gas-phase dissociative ionization e⁻ + RhCp(CO)(CNMe) → RhCp(CO)⁺ + CNMe + 2 e⁻, CNMe: methyl isocyanide | B2GP-PLYP-D3(BJ)//ωB97X-D3(BJ) (remark: not checked against measurements) | thermochemical threshold energy at 0 K 9.47 eV
gas-phase CF3⁺ production via e⁻ + CF3CH2I → CF3⁺ + CH2I + 2e⁻, parent molecule: 1,1,1-trifluoro-2-iodoethane | B2GP-PLYP-D3(BJ)//ωB97X-D3(BJ) (remark: this method's mean absolute error is over its lab check's limit) | thermochemical threshold energy at 0 K 13.09 eV
gas-phase dissociative electron attachment e⁻ + CoCp(CO) → Co(CO)⁻ + Cp | CCSD(T)//ωB97X-D3(BJ) (remark: not checked against measurements; some of this molecule's thresholds have a large triples correction) | thermochemical threshold energy at 0 K 3.22 eV
the gas-phase ion-pair formation e⁻ + nOctSH → CH3CH2CH2CH2CH2CH2CH2CH2S⁺ (rearranged) + H⁻ + e⁻, parent molecule: 1-octanethiol | ωB97M-V//ωB97X-D3(BJ) (remark: not checked against measurements) | thermochemical threshold energy at 0 K 9.44 eV
gas-phase DEA with rearrangement of the fragment anion (e⁻ + La(SiH3)3 → La(SiH3)2⁻ + SiH3) | B2GP-PLYP-D3(BJ)//ωB97X-D3(BJ) (remark: not checked against measurements) | thermochemical threshold energy at 0 K 0.74 eV
the gas-phase dissociative ionization e⁻ + ZnCl(dmp) → ZnCl + dmp⁺ (rearranged) + 2 e⁻, dmp: 3-dimethylaminopropyl | PBE0-D3(BJ)//ωB97X-D3(BJ) (remark: not checked against measurements) | thermochemical threshold energy at 0 K 8.48 eV
the gas-phase dissociative ionization e⁻ + Ir(OAc)2 → Ir(OAc)⁺ + OAc + 2 e⁻ | r2SCAN-D4//ωB97X-D3(BJ) (remark: not checked against measurements) | thermochemical threshold energy at 0 K 12.56 eV
the gas-phase ion-pair formation e⁻ + InMe(PH3) → In(PH3)⁺ + CH3⁻ + e⁻ | r2SCAN-D4//ωB97X-D3(BJ) (remark: not checked against measurements) | thermochemical threshold energy at 0 K 7.47 eV